DFT results

CdGa₂O₄ spinel was studied in DFT-r2SCAN, where its mean Bader basin volume (Cd) equals 16.2 Å³, its mean Bader basin volume (Ga) equals 7.3 Å³ and its mean Bader basin volume (O) equals 12.3 Å³. O₇Pr₃Sb [Cmcm] was studied in DFT-r2SCAN, where its mean Bader basin volume (Pr) equals 17.2 Å³, its mean Bader basin volume (Sb) equals 9.0 Å³ and its mean Bader basin volume (O) equals 14.5 Å³. Within DFT-r2SCAN, Al₃Ca₂Si [R3̄m] is found to have a mean Bader basin volume (Ca) of 14.2 Å³, a mean Bader basin volume (Al) of 20.7 Å³ and a mean Bader basin volume (Si) of 30.5 Å³. GaRh₅Ti₆ [Immm] was studied in DFT-r2SCAN, where its mean Bader basin volume (Ti) equals 10.0 Å³, its mean Bader basin volume (Rh) equals 20.2 Å³ and its mean Bader basin volume (Ga) equals 17.1 Å³. Within DFT-r2SCAN, Nb₅Sb₂Ti [P4̄m2] is found to have a mean Bader basin volume (Ti) of 11.6 Å³, a mean Bader basin volume (Nb) of 17.3 Å³ and a mean Bader basin volume (Sb) of 23.9 Å³. Within r²SCAN+rVV10, InP₉Sr₁₁ [Iba2] is found to have a mean Bader basin volume (Sr) of 19.9 Å³, a mean Bader basin volume (In) of 21.5 Å³ and a mean Bader basin volume (P) of 36.4 Å³. Within DFT-r2SCAN, ErFe₄Ge₂ [P4₂/mnm] is found to have a mean Bader basin volume (Er) of 15.7 Å³, a mean Bader basin volume (Fe) of 13.0 Å³ and a mean Bader basin volume (Ge) of 18.6 Å³. Within r²SCAN+rVV10, BaSrTe₃Zn [Pnma] is found to have a mean Bader basin volume (Ba) of 29.0 Å³, a mean Bader basin volume (Sr) of 20.9 Å³, a mean Bader basin volume (Zn) of 16.3 Å³ and a mean Bader basin volume (Te) of 46.1 Å³. Cs₂I₄Mn [P2₁/m] was studied in r²SCAN+U+rVV10, where its mean Bader basin volume (Cs) equals 41.3 Å³, its mean Bader basin volume (Mn) equals 16.1 Å³ and its mean Bader basin volume (I) equals 56.4 Å³. Within DFT-r2SCAN, BaAg6In6 [Immm] is found to have a mean Bader basin volume (Ba) of 26.2 Å³, a mean Bader basin volume (Ag) of 20.4 Å³ and a mean Bader basin volume (In) of 23.0 Å³. Within DFT-r2SCAN, L21 AlCu₂Sc is found to have a mean Bader basin volume (Sc) of 10.4 Å³, a mean Bader basin volume (Cu) of 18.1 Å³ and a mean Bader basin volume (Al) of 11.9 Å³. AgBr₅LaRb [C2/c] was studied in r²SCAN+rVV10, where its mean Bader basin volume (Rb) equals 30.0 Å³, its mean Bader basin volume (Ag) equals 25.0 Å³, its mean Bader basin volume (La) equals 21.8 Å³ and its mean Bader basin volume (Br) equals 42.2 Å³.